DFT-r2SCAN gives Mg2Ir3Zn6 in C2/m a DOS within ~0.4 eV of E_F of 0.365 states/eV per atom.
DFT-r2SCAN predicts that MgHf₃Pd₄ in P4/mmm has a DOS within ~0.4 eV of E_F of 0.743 states/eV per atom.